DFT results

* cubic Sn (Fm-3m): GFN1-xTB (tight binding) polycrystalline shear modulus in the Voigt-Reuss-Hill approximation 78.58 GPa, Young's modulus (Voigt–Reuss–Hill average) 206.4 GPa, c11 230.8 GPa, c12 161.2 GPa, c44 134.3 GPa [measured: Sn (I41/amd): shear modulus 21 GPa (polycrystal, rolled); Sn (β (tetragonal), I41/amd): Young's modulus 44 GPa]
* rhombohedral HfZrO4 (R-3m): MACE-MPA-0 (machine-learned potential) polycrystalline shear modulus in the Voigt-Reuss-Hill approximation 93.07 GPa, Young's modulus (Voigt–Reuss–Hill average) 247.1 GPa, c11 359.0 GPa, c12 149.2 GPa, c13 207.2 GPa, c33 303.8 GPa
* trigonal Al6N5P (P3m1): PET-OMAD-S (machine-learned potential) polycrystalline shear modulus in the Voigt-Reuss-Hill approximation 85.99 GPa, Young's modulus (Voigt–Reuss–Hill average) 218.9 GPa, c11 269.1 GPa, c12 100.8 GPa, c13 99.90 GPa, c33 307.4 GPa
* 1T-SnSe2: LDA polycrystalline shear modulus in the Voigt-Reuss-Hill approximation 20.69 GPa, Young's modulus (Voigt–Reuss–Hill average) 52.47 GPa, c11 114.3 GPa, c12 32.42 GPa, c13 22.52 GPa